Task: estimate the r²SCAN on HSE06 geometries result for the nitrogen–carbon complex (N_{Si}–C_{Si}) in Si (charge 0, spin 1/2, about C3v symmetry, nucleus: Si with 1 C at 1.90 Å and 3 Si at 2.38 to 2.41 Å, 1.9 Å from the atom with the most spin, mean of 3 alike) (remark: sensitive to the k-mesh).
Answer: net spin on the atom (in its Voronoi cell) 0.000 electrons

Task: estimate the harmonic transition-state theory on optB88-vdW//rev-vdW-DF2 result for *CH2CNCH2 → *CH2NCCH + *H on the Ni/Si-terminated NiSi(111) facet (remark: the same calculation in rev-vdW-DF2 missed its lab check on barriers).
Answer: log10 of the backward rate constant in s⁻¹ (300 °C, per site at unit coverages) 3.0